Simulation summary

Compound; Symmetry; System; Method; Result
Co2NiSn3 intermetallic; C2/m; -; rVV10; average DOS within approximately ±0.2 eV of the Fermi level 0.669 states/eV per atom
Ta2HfW5 intermetallic; Pmm2; -; HSE; average DOS within approximately ±0.2 eV of the Fermi level 0.706 states/eV per atom
Sc3Cu2Zn3 intermetallic; P-62m; -; TM; average DOS within approximately ±0.2 eV of the Fermi level 0.832 states/eV per atom
YTiNbIr2 intermetallic; I-4m2; -; GGA-PBEsol; "average DOS within approximately ±0.2 eV of the Fermi level 0.668 states/eV per atom; arithmetic mean of the Voigt and Reuss shear moduli 50.73 GPa; Hill Young's modulus EH 138.4 GPa; C11 239.9 GPa; C12 123.1 GPa; C13 138.8 GPa"
WN; P-62m; on the lattice of TaN; SOGGA; average DOS within approximately ±0.2 eV of the Fermi level 0.926 states/eV per atom
TiWS3Se; P3m1; -; r²SCAN; average DOS within approximately ±0.2 eV of the Fermi level 0.353 states/eV per atom
TaAl; P4/nmm; -; r²SCAN+SOC; "average DOS within approximately ±0.2 eV of the Fermi level 0.582 states/eV per atom; ⟨vF⟩ 4.840 10⁵ m/s"
scandium palladium phosphide (ScPdP); P-62m; -; GGA-PBEsol; "average DOS within approximately ±0.2 eV of the Fermi level 0.214 states/eV per atom; arithmetic mean of the Voigt and Reuss shear moduli 76.04 GPa; Hill Young's modulus EH 195.4 GPa; C11 247.1 GPa; C12 100.3 GPa; C13 109.6 GPa"